half-Heusler RuNbSb [F-43m, #216] by r2SCAN → density ρ 8.96 g/cm^3, energy relative to the most stable decomposition products -218 meV per atom, E$_{coh}$ per atom 5.62 eV/atom
monoclinic ZrNF (zirconium nitride fluoride) [P2$_1$/m, #11] by HSE06 → computed band gap E$_g$ 3.01 eV
hexagonal molybdenum monophosphide, (10-10)-oriented surface by PBE → specific surface energy 2.12 J m⁻²
orthorhombic Zn$_2$CO$_4$ [Pnma, #62] by HSE06 → computed lowest direct bandgap 5.03 eV
trigonal Te$_5$O$_{12}$F$_6$ [P-3, #147] by r2SCAN+rVV10 → average volume per atom 12.0 Å3/atom
monoclinic Rb$_2$Mo$_2$O$_7$ (rubidium dimolybdate) [C2/c, #15] by r2SCAN → density ρ 3.68 g/cm^3, energy relative to the most stable decomposition products 20 meV per atom, E$_{coh}$ per atom 5.19 eV/atom
tetragonal W$_2$ThSi$_2$C [P4/mmm, #123] by r2SCAN → enthalpy of formation -0.44 eV/atom
cubic InAu$_2$Np [Fm-3m, #225] by r2SCAN → average volume per atom 22.1 Å3/atom
hexagonal RhBaLi [P6$_3$/mmc, #194], (11-20)-oriented surface by PBE → workfunction 2.36 eV
rhombohedral Zn$_4$KP$_3$ [R-3m, #166] by HSE06 → computed band gap E$_g$ 1.19 eV
Si: the Si(001) surface with 2 B, 1 P and 2 H added, and 2 Si removed, structure c72a90 by PBEsol → E − E$_{start}$ -2.25 eV
hexagonal Ga$_4$Mo$_2$Zr$_3$ [P6$_3$/mcm, #193], (10-10)-oriented surface by r2SCAN → specific surface energy 1.72 J m⁻²
cubic PbLiF$_3$ [Pm-3m, #221] by r2SCAN, of the electrons alone → refractive index n 1.871, linear birefringence 0.000
tetragonal TaVO$_{10}$P$_2$ [P4/n, #85] by r2SCAN → Wulff-averaged surface energy 0.57 J m⁻², Wulff area fraction of the main facet family 70 %, flatness of the equilibrium crystal shape 4.41, Wulff shape elongation 1, degree of sphericity of the equilibrium crystal habit 0.63, nanoparticle formation energy (size 5 nm) -2.508 eV/atom
bixbyite scandium sesquioxide by r2SCAN → net spin moment 0.00 μ_B/atom
tetragonal FePrSi$_3$ [I4mm, #107], (100)-oriented surface by r2SCAN → workfunction 3.66 eV